Simulation summary

Calculations on an In atom (bonded to 6 O; 3.63 Å from the defect) at an O vacancy (charge 0; the missing O was bonded to 4 In; nearest metals In at 1.6 Å, In at 1.9 Å, In at 2.0 Å, In at 2.7 Å and In at 3.6 Å) in a-In–Ga–Zn–O with cation ratio In:Ga:Zn = 4:1:1 with LAK on r2SCAN geometries (remark: such values missed their lab check, which had only other elements; a learned potential made the glass) yield a ¹¹⁵In nuclear quadrupole coupling constant (C_Q) of -239 MHz.
With DFT-r2SCAN, we obtain for an In atom (bonded to 6 O; 3.21 Å from the defect) at interstitial H (charge -1; as H on metal; nearest metals Zn at 1.7 Å, In at 1.8 Å, Zn at 2.7 Å, Zn at 2.8 Å and Zn at 3.0 Å) in a-In–Ga–Zn–O with cation ratio In:Ga:Zn = 2:1:3 (remark: such values missed their lab check, which had only other elements; a learned potential made the glass; usually not the lowest form at this charge; includes a lasting rearrangement of the glass) a ¹¹⁵In nuclear quadrupole coupling constant (C_Q) of 89 MHz and a η (EFG) of 0.41.
With HSE06 on r2SCAN geometries, we obtain for an In atom (bonded to 5 O at 2.13 to 2.20 Å) in amorphous In-Zn-O with In:Zn = 1:2 (quenched, defect-free, sample ID 6) (remark: such values missed their lab check, which had only other elements; a learned potential made the glass) a ¹¹⁵In nuclear quadrupole coupling constant (C_Q) of 262 MHz.
With DFT-r2SCAN, we obtain for an In atom (with a share of the trapped electrons; neighbours O at 2.15, 2.29, 2.29, 2.36 and 2.38 Å; nearest metal Zn at 2.79 Å; 3.97 Å from the defect) at an O vacancy holding one H (charge -1; as H on metal; the missing O was bonded to 1 In and 2 Zn; nearest metals Zn at 1.8 Å, In at 2.4 Å, Zn at 2.4 Å, In at 3.4 Å and Zn at 3.7 Å) in amorphous In-Zn-O with In:Zn = 1:1 (remark: such values missed their lab check, which had only other elements; a learned potential made the glass; it may ionize in a larger cell; metals trap two of the electrons, and in HSE06 such forms are almost never as stable as charge +1) a ¹¹⁵In nuclear quadrupole coupling constant (C_Q) of 211 MHz and a η (EFG) of 0.34.
With DFT-r2SCAN, we obtain for an In atom (bonded to 5 O and 1 H; to 6 O without the defect; 2.08 Å from the defect) at interstitial H (charge -1; as H on metal; nearest metals Ga at 1.6 Å, In at 2.1 Å, Ga at 3.0 Å, Ga at 3.0 Å and Ga at 3.3 Å) in amorphous In-Ga-O with In:Ga = 1:5 (remark: such values missed their lab check, which had only other elements; a learned potential made the glass; usually not the lowest form at this charge) a ¹¹⁵In nuclear quadrupole coupling constant (C_Q) of -207 MHz and a η (EFG) of 0.63.
With DFT-r2SCAN, we obtain for an In atom (bonded to 5 O; 3.92 Å from the defect) at interstitial H (charge +1; as a hydroxyl; nearest metals In at 2.6 Å, In at 2.6 Å, In at 2.9 Å, In at 3.4 Å and In at 3.5 Å) in amorphous In-Zn-O with In:Zn = 2:1 (remark: such values missed their lab check, which had only other elements; a learned potential made the glass) a ¹¹⁵In nuclear quadrupole coupling constant (C_Q) of 249 MHz and a η (EFG) of 0.33.
Calculations on an In atom (bonded to 6 O; 2.44 Å from the defect) at an O vacancy holding one H (charge +1; as H on metal; the missing O was bonded to 4 In; nearest metals In at 2.0 Å, In at 2.4 Å, In at 2.4 Å, In at 2.9 Å and In at 3.4 Å) in amorphous In-Zn-O with In:Zn = 5:1 with LAK on r2SCAN geometries (remark: such values missed their lab check, which had only other elements; a learned potential made the glass) yield a ¹¹⁵In nuclear quadrupole coupling constant (C_Q) of 174 MHz.
With LAK on r2SCAN geometries, we obtain for an In atom (bonded to 5 O; 2.70 Å from the defect) at interstitial H (charge -1; as a hydroxyl; nearest metals Zn at 2.4 Å, Zn at 2.4 Å, In at 2.6 Å, In at 2.7 Å and Ga at 3.1 Å) in a-In–Ga–Zn–O with cation ratio In:Ga:Zn = 5:1:6 (remark: such values missed their lab check, which had only other elements; a learned potential made the glass; it may ionize in a larger cell; metals trap two of the electrons, and in HSE06 such forms are almost never as stable as charge +1; the sign means little, as η is near 1) a ¹¹⁵In nuclear quadrupole coupling constant (C_Q) of -252 MHz.
With LAK on r2SCAN geometries, we obtain for an In atom (bonded to 5 O; 3.58 Å from the defect) at an O vacancy holding one H (charge +1; as H on metal; the missing O was bonded to 2 In and 2 Ga; nearest metals Ga at 1.9 Å, In at 2.1 Å, In at 2.3 Å, Ga at 2.5 Å and Ga at 3.7 Å) in amorphous In-Ga-O with In:Ga = 1:2 (remark: such values missed their lab check, which had only other elements; a learned potential made the glass; the structure isn't a minimum in HSE06) a ¹¹⁵In nuclear quadrupole coupling constant (C_Q) of 197 MHz.
With LAK on r2SCAN geometries, we obtain for an In atom (bonded to 5 O and 1 H; to 5 O without the defect; 1.55 Å from the defect) at an O vacancy holding one H (charge +1; as H on metal; the missing O was bonded to 1 In and 2 Ga; nearest metals In at 1.6 Å, Ga at 1.9 Å, Ga at 3.2 Å, In at 3.2 Å and Ga at 3.3 Å) in amorphous In-Ga-O with In:Ga = 2:1 (remark: such values missed their lab check, which had only other elements; a learned potential made the glass; includes a lasting rearrangement of the glass) a ¹¹⁵In nuclear quadrupole coupling constant (C_Q) of 277 MHz.
Calculations on an In atom (bonded to 6 O; 3.95 Å from the defect) at an O vacancy holding one H (charge -1; as H on metal; the missing O was bonded to 1 In, 1 Ga and 1 Zn; nearest metals Ga at 1.6 Å, In at 1.9 Å, Zn at 1.9 Å, Ga at 3.2 Å and In at 3.5 Å) in non-crystalline InGaZnO$_4$ formed by cooling at 3 kelvin per picosecond with LAK on r2SCAN geometries (remark: such values missed their lab check, which had only other elements; a learned potential made the glass; metals trap two of the electrons, and in HSE06 such forms are almost never as stable as charge +1; includes a lasting rearrangement of the glass; the sign means little, as η is near 1) yield a ¹¹⁵In nuclear quadrupole coupling constant (C_Q) of 109 MHz.
With HSE06 on r2SCAN geometries, we obtain for an In atom (bonded to 6 O at 2.07 to 2.32 Å) in a-In–Ga–Zn–O with cation ratio In:Ga:Zn = 1:3:2 (quenched, defect-free, sample ID 8) (remark: such values missed their lab check, which had only other elements; a learned potential made the glass) a ¹¹⁵In nuclear quadrupole coupling constant (C_Q) of -208 MHz.
Calculations on an In atom (with a share of the trapped electrons; neighbours O at 2.12, 2.23, 2.26, 2.26 and 2.45 Å; nearest metal In at 3.04 Å; 2.0 Å from the defect) at an O vacancy (charge 0; the missing O was bonded to 2 In and 2 Zn; nearest metals In at 1.5 Å, In at 2.0 Å, Zn at 2.5 Å, Zn at 2.9 Å and Zn at 3.0 Å) in amorphous In-Zn-O with In:Zn = 1:3 with HSE06 on r2SCAN geometries (remark: such values missed their lab check, which had only other elements; a learned potential made the glass; includes a lasting rearrangement of the glass) yield a ¹¹⁵In nuclear quadrupole coupling constant (C_Q) of -215 MHz and a η (EFG) of 0.70.
With DFT-r2SCAN, we obtain for an In atom (bonded to 5 O; 4.00 Å from the defect) at an O vacancy (charge 0; the missing O was bonded to 2 In, 1 Ga and 1 Zn; nearest metals In at 1.9 Å, Ga at 2.2 Å, Zn at 2.4 Å, In at 2.8 Å and Ga at 3.5 Å) in a-In–Ga–Zn–O with cation ratio In:Ga:Zn = 2:3:1 (remark: such values missed their lab check, which had only other elements; a learned potential made the glass) a ¹¹⁵In nuclear quadrupole coupling constant (C_Q) of 163 MHz and a η (EFG) of 0.31.
Calculations on an In atom (neighbours O at 2.07, 2.07, 2.10 and 2.15 Å; H at 1.81 Å; nearest metal Zn at 3.22 Å; 1.81 Å from the defect) at interstitial H (charge -1; as H on metal; nearest metals In at 1.8 Å, In at 1.9 Å, Zn at 2.7 Å, Zn at 3.4 Å and In at 3.4 Å) in a-In–Ga–Zn–O with cation ratio In:Ga:Zn = 5:1:3 with HSE06 on r2SCAN geometries (remark: such values missed their lab check, which had only other elements; a learned potential made the glass; usually not the lowest form at this charge; includes a lasting rearrangement of the glass) yield a ¹¹⁵In nuclear quadrupole coupling constant (C_Q) of 156 MHz and a η (EFG) of 0.83.
With LAK on r2SCAN geometries, we obtain for an In atom (with a share of the trapped electrons; neighbours O at 2.06, 2.13, 2.23 and 2.27 Å; nearest metal In at 2.71 Å; 2.03 Å from the defect) at an O vacancy with one H 3.7 Å away (charge -1; as H on metal; the missing O was bonded to 2 In and 1 Ga; the metals nearest to the vacant site are In at 2.0 Å, In at 2.0 Å, In at 3.4 Å, In at 3.4 Å and In at 3.5 Å) in amorphous In-Ga oxide (In:Ga = 3:1) (remark: such values missed their lab check, which had only other elements; a learned potential made the glass; metals trap two of the electrons, and in HSE06 such forms are almost never as stable as charge +1) a ¹¹⁵In nuclear quadrupole coupling constant (C_Q) of 323 MHz and a η (EFG) of 0.85.